First-principles data

## 6-atom Re cluster on the bare AlN(101̄0) surface, not reacted with the substrate
PBEsol results
remark: the same calculation in r2SCAN+rVV10 missed its lab check; a larger cell may hold a lower, longer shape; the flat form isn't level
E_upright/heaped − E_flat: 0.92 eV

## a 5-atom Nb cluster on Al(111), unreacted with the surface
r²SCAN+rVV10 results
remark: this method missed its lab check; rests on an intact structure that is metastable against reacting with the surface
E_upright/heaped − E_flat: 0.33 eV

## Rh_4 on hydroxylated m-HfO₂(1̄11) (2.3 terminal and 2.3 bridging OH groups per nm²), not reacted with the substrate
PBEsol results
remark: the same calculation in r2SCAN+rVV10 missed its lab check; rests on an intact structure that is metastable against reacting with the surface; the flat form isn't level
E_upright/heaped − E_flat: -1.03 eV

## Zn5 cluster adsorbed on monolayer MoTe₂, not reacted with the substrate
PBEsol results
remark: the same calculation in r2SCAN+rVV10 missed its lab check
E_upright/heaped − E_flat: 0.19 eV

## In_6 on clean Si(100)-p(2×2) with buckled dimers, not reacted with the substrate
r²SCAN+rVV10 results
remark: this method missed its lab check; the flat form isn't level
E_upright/heaped − E_flat: 1.25 eV

## 4-atom Mg cluster on bare β-Si₃N₄(0001), not reacted with the substrate
rev-vdW-DF2 results
remark: the same calculation in r2SCAN+rVV10 missed its lab check; an atom lies within the surface; the surface is metastable, as it has a lower form
E_upright/heaped − E_flat: 1.78 eV

## a 5-atom Bi cluster on monolayer 1T-PtSe2, unreacted with the surface
r²SCAN+rVV10 results
remark: this method missed its lab check
E_upright/heaped − E_flat: -1.09 eV

## a 5-atom Re cluster on bare GaN(10-10), unreacted with the surface
PBEsol results
remark: the same calculation in r2SCAN+rVV10 missed its lab check; a larger cell may hold a lower, longer shape; the program warned about an electronic state
E_upright/heaped − E_flat: 0.16 eV

## adsorbed Pd4 cluster on the basal plane of monolayer 1T-HfS₂, not reacted with the substrate
PBEsol results
remark: the same calculation in r2SCAN+rVV10 missed its lab check
E_upright/heaped − E_flat: 1.64 eV

## adsorbed Zn cluster of size n = 6 on Cu(100), not reacted with the substrate
RPBE results
remark: the same calculation in r2SCAN+rVV10 missed its lab check; a larger cell may hold a lower, longer shape
E_upright/heaped − E_flat: 0.41 eV

## a 6-atom Pd cluster on Ag(111), unreacted with the surface
PBEsol results
remark: the same calculation in r2SCAN+rVV10 missed its lab check; rests on an intact structure that is metastable against reacting with the surface
E_upright/heaped − E_flat: 0.70 eV

## a 5-atom Mg cluster on Ir(111), unreacted with the surface
PBEsol results
remark: the same calculation in r2SCAN+rVV10 missed its lab check
E_upright/heaped − E_flat: 1.22 eV

## 6-atom Mn cluster on the bare RuAl(110) surface, not reacted with the substrate
r²SCAN+rVV10 results
remark: this method missed its lab check; the program warned about an electronic state; the slab's magnetism may be an artefact
E_upright/heaped − E_flat: 1.62 eV

## 2-atom Pt cluster on the bare TiC(100) surface, not reacted with the substrate
RPBE results
remark: the same calculation in r2SCAN+rVV10 missed its lab check
E_upright/heaped − E_flat: 1.79 eV

## adsorbed In cluster of size n = 6 on Pt(111), not reacted with the substrate
PBEsol results
remark: the same calculation in r2SCAN+rVV10 missed its lab check; a larger cell may hold a lower, longer shape
E_upright/heaped − E_flat: 1.20 eV

## Sn_6 cluster on Mo(110) with a 1/2 ML (2×1) O overlayer in threefold hollows, not reacted with the substrate
PBEsol results
remark: the same calculation in r2SCAN+rVV10 missed its lab check; a larger cell may hold a lower, longer shape; rests on an intact structure that is metastable against reacting with the surface
E_upright/heaped − E_flat: 0.45 eV

## Zn4 cluster adsorbed on monolayer MoS₂, not reacted with the substrate
rev-vdW-DF2 results
remark: the same calculation in r2SCAN+rVV10 missed its lab check
E_upright/heaped − E_flat: -0.03 eV

## a 6-atom In cluster on α-cristobalite SiO2(101) with 2.4 OSiMe3 and 2.4 OH per nm², unreacted with the surface
HSE06+D3(BJ)//r²SCAN+rVV10 results
remark: the same calculation in r2SCAN+rVV10 missed its lab check; may include a change of the surface itself
E_upright/heaped − E_flat: -0.65 eV

## Zn_5 on Ru(0001)-(2×2)-O (0.25 ML, hcp sites), not reacted with the substrate
r²SCAN+rVV10 results
remark: this method missed its lab check; a larger cell may hold a lower, longer shape; rests on an intact structure that is metastable against reacting with the surface; the slab's magnetism may be an artefact
E_upright/heaped − E_flat: 0.73 eV

## 6-atom Nb cluster on bare CoSi₂(111), ending in a Si-Co-Si trilayer, not reacted with the substrate
RPBE results
remark: the same calculation in r2SCAN+rVV10 missed its lab check; a larger cell may hold a lower, longer shape; the flat form isn't level
E_upright/heaped − E_flat: -0.23 eV

## cluster of 6 Fe atoms on pristine, unpassivated wurtzite ZnO(101̄0), not reacted with the substrate
rev-vdW-DF2 results
remark: the same calculation in r2SCAN+rVV10 missed its lab check; a larger cell may hold a lower, longer shape; rests on an intact structure that is metastable against reacting with the surface; the flat form isn't level
E_upright/heaped − E_flat: 0.12 eV

## a 6-atom Co cluster on bare monoclinic WO3(001), unreacted with the surface
HSE06+D3(BJ)//r²SCAN+rVV10 results
remark: the same calculation in r2SCAN+rVV10 missed its lab check; may include a change of the surface itself; an atom lies within the surface; the program warned about an electronic state; the flat form isn't level
E_upright/heaped − E_flat: 0.31 eV

## a 4-atom Al cluster on monolayer 1T-SnS2, unreacted with the surface
PBEsol results
remark: the same calculation in r2SCAN+rVV10 missed its lab check; rests on an intact structure that is metastable against reacting with the surface; the flat form isn't level
E_upright/heaped − E_flat: 0.62 eV

## 4-atom Mn cluster on the bare GaAs(110) surface, not reacted with the substrate
rev-vdW-DF2 results
remark: the same calculation in r2SCAN+rVV10 missed its lab check; an atom lies within the surface; may include a change of the surface itself; rests on an intact structure that is metastable against reacting with the surface; its magnetic state differs between methods; the flat form isn't level
E_upright/heaped − E_flat: 0.24 eV